DFT results

Compound  Case  Theory  Remark  d(Mo–Cl) at the TS (bond cleaved) [angstrom]  Lower bound on the TS imaginary frequency [cm⁻¹]
bare Cu(111)  reaction MoCl4* → MoCl3* + Cl* (further dissociation; following MoCl5 → MoCl4* + Cl*; the grafted Mo is bonded to three Cu of the surface), 0.88 nm² cell  r2SCAN+rVV10  the saddle may be that of another motion  4.01  22